Calculations on a neutral vacant O site (Va_O) (site 2 of 5) in K2TaNbO6 [No. 6] (pure-element reservoirs, 30-atom supercell) with MACE-MPA-0 (machine-learned potential) yield an E_form of 4.83 eV.
Calculations on a (111)-oriented film of NiAg3 (t ≈ 9 Å, outermost Ag atoms replaced with Pt) with WC yield a computed VBM–CBM gap of 0.00 eV.